Simulation summary

[ωB97M-V//ωB97X-D3(BJ)] the gas-phase dissociative electron attachment e⁻ + GeOBr2 → GeOBr⁻ + Br (remark: not checked against measurements): thermochemical threshold energy at 0 K = -0.97 eV